{"formula": "Ti2ZrMoC4", "sg": "R3m", "case": "(11-20) surface plane, 6.2 Å film", "xc": "DFT (PBEsol)", "surface formation energy [J m⁻²]": 3.3}
{"formula": "Co5Si", "sg": "P4/mmm", "case": "(110) surface, 9.1 Å film", "xc": "PET-OMat-S (machine-learned potential)", "surface formation energy [J m⁻²]": 2.1}